DFT results

[DFT (r2SCAN)] Y2ZrN3 [I4/mmm]: plasma frequency ω_p = 5.20 eV, r.m.s. Fermi speed = 8.78 ×10⁵ m/s, product of resistivity and mean free path = 16.2 ×10⁻¹⁶ Ω m², minimum unscreened plasma frequency = 4.99 eV, maximum Drude plasma frequency = 5.30 eV, resistivity scaling figure of merit ρλ for the best axis = 15.4 ×10⁻¹⁶ Ω m²
[DFT (r2SCAN)] Ca7Ge6 [Pnma]: plasma frequency ω_p = 1.28 eV, r.m.s. Fermi speed = 1.99 ×10⁵ m/s, product of resistivity and mean free path = 64.2 ×10⁻¹⁶ Ω m², minimum unscreened plasma frequency = 0.99 eV, maximum Drude plasma frequency = 1.55 eV, resistivity scaling figure of merit ρλ for the best axis = 43.6 ×10⁻¹⁶ Ω m²
[DFT (r2SCAN)] La2IrSi [Amm2]: plasma frequency ω_p = 3.01 eV, r.m.s. Fermi speed = 3.20 ×10⁵ m/s, product of resistivity and mean free path = 19.2 ×10⁻¹⁶ Ω m², minimum unscreened plasma frequency = 1.69 eV, maximum Drude plasma frequency = 3.51 eV, resistivity scaling figure of merit ρλ for the best axis = 14.3 ×10⁻¹⁶ Ω m²
[DFT (r2SCAN)] CuRhSe4 [C2/m]: plasma frequency ω_p = 2.66 eV, r.m.s. Fermi speed = 4.51 ×10⁵ m/s, product of resistivity and mean free path = 33.6 ×10⁻¹⁶ Ω m², minimum unscreened plasma frequency = 1.97 eV, maximum Drude plasma frequency = 2.95 eV, resistivity scaling figure of merit ρλ for the best axis = 29.1 ×10⁻¹⁶ Ω m²
[DFT (r2SCAN)] Sr2Pt2ZnAl [Ibam]: plasma frequency ω_p = 4.02 eV, r.m.s. Fermi speed = 5.70 ×10⁵ m/s, product of resistivity and mean free path = 18.5 ×10⁻¹⁶ Ω m², minimum unscreened plasma frequency = 1.84 eV, maximum Drude plasma frequency = 4.80 eV, resistivity scaling figure of merit ρλ for the best axis = 13.1 ×10⁻¹⁶ Ω m²
[r2SCAN+rVV10] BiTeSe4 [P2/m]: plasma frequency ω_p = 2.83 eV, r.m.s. Fermi speed = 4.16 ×10⁵ m/s, product of resistivity and mean free path = 26.8 ×10⁻¹⁶ Ω m², minimum unscreened plasma frequency = 2.65 eV, maximum Drude plasma frequency = 3.08 eV, resistivity scaling figure of merit ρλ for the best axis = 22.6 ×10⁻¹⁶ Ω m²
[DFT (r2SCAN)] Sc7Pd2TeSe [Imm2]: plasma frequency ω_p = 2.04 eV, r.m.s. Fermi speed = 2.00 ×10⁵ m/s, product of resistivity and mean free path = 25.4 ×10⁻¹⁶ Ω m², minimum unscreened plasma frequency = 0.84 eV, maximum Drude plasma frequency = 3.23 eV, resistivity scaling figure of merit ρλ for the best axis = 10.6 ×10⁻¹⁶ Ω m²
[DFT (r2SCAN)] Sr6Nb7O21 [R-3]: plasma frequency ω_p = 3.73 eV, r.m.s. Fermi speed = 5.72 ×10⁵ m/s, product of resistivity and mean free path = 20.7 ×10⁻¹⁶ Ω m², minimum unscreened plasma frequency = 3.68 eV, maximum Drude plasma frequency = 3.76 eV, resistivity scaling figure of merit ρλ for the best axis = 20.2 ×10⁻¹⁶ Ω m²
[DFT (r2SCAN)] Pt12In3Sb [P4/mmm]: plasma frequency ω_p = 2.51 eV, r.m.s. Fermi speed = 2.66 ×10⁵ m/s, product of resistivity and mean free path = 22.6 ×10⁻¹⁶ Ω m², minimum unscreened plasma frequency = 1.74 eV, maximum Drude plasma frequency = 2.81 eV, resistivity scaling figure of merit ρλ for the best axis = 18.5 ×10⁻¹⁶ Ω m²
[DFT (r2SCAN)] Au4Zn5 [I4/mmm]: plasma frequency ω_p = 8.17 eV, r.m.s. Fermi speed = 12.7 ×10⁵ m/s, product of resistivity and mean free path = 9.69 ×10⁻¹⁶ Ω m², minimum unscreened plasma frequency = 8.17 eV, maximum Drude plasma frequency = 8.18 eV, resistivity scaling figure of merit ρλ for the best axis = 9.62 ×10⁻¹⁶ Ω m²
[DFT (r2SCAN)] NiIr2Zn4 [I4/mmm]: plasma frequency ω_p = 4.32 eV, r.m.s. Fermi speed = 7.65 ×10⁵ m/s, product of resistivity and mean free path = 20.6 ×10⁻¹⁶ Ω m², minimum unscreened plasma frequency = 3.47 eV, maximum Drude plasma frequency = 4.70 eV, resistivity scaling figure of merit ρλ for the best axis = 17.7 ×10⁻¹⁶ Ω m²
[DFT (r2SCAN)] V6NiRh5 [Immm]: plasma frequency ω_p = 3.48 eV, r.m.s. Fermi speed = 2.87 ×10⁵ m/s, product of resistivity and mean free path = 13.2 ×10⁻¹⁶ Ω m², minimum unscreened plasma frequency = 3.35 eV, maximum Drude plasma frequency = 3.61 eV, resistivity scaling figure of merit ρλ for the best axis = 12.4 ×10⁻¹⁶ Ω m²
[DFT (r2SCAN)] Nb5Al2C3 [R-3m]: plasma frequency ω_p = 3.30 eV, r.m.s. Fermi speed = 4.43 ×10⁵ m/s, product of resistivity and mean free path = 22.8 ×10⁻¹⁶ Ω m², minimum unscreened plasma frequency = 1.27 eV, maximum Drude plasma frequency = 3.94 eV, resistivity scaling figure of merit ρλ for the best axis = 16.2 ×10⁻¹⁶ Ω m²
[r2SCAN+rVV10] PtV2Te6 [C2/m]: plasma frequency ω_p = 2.03 eV, r.m.s. Fermi speed = 2.58 ×10⁵ m/s, product of resistivity and mean free path = 34.1 ×10⁻¹⁶ Ω m², minimum unscreened plasma frequency = 1.41 eV, maximum Drude plasma frequency = 2.65 eV, resistivity scaling figure of merit ρλ for the best axis = 19.9 ×10⁻¹⁶ Ω m²
[DFT (r2SCAN)] ScNi [Pm-3m]: plasma frequency ω_p = 6.57 eV, r.m.s. Fermi speed = 6.26 ×10⁵ m/s, product of resistivity and mean free path = 7.18 ×10⁻¹⁶ Ω m²
[r2SCAN+rVV10] NaAuGeTe3 [P21/m]: plasma frequency ω_p = 0.89 eV, r.m.s. Fermi speed = 2.15 ×10⁵ m/s, product of resistivity and mean free path = 166 ×10⁻¹⁶ Ω m², minimum unscreened plasma frequency = 0.35 eV, maximum Drude plasma frequency = 1.33 eV, resistivity scaling figure of merit ρλ for the best axis = 81.1 ×10⁻¹⁶ Ω m²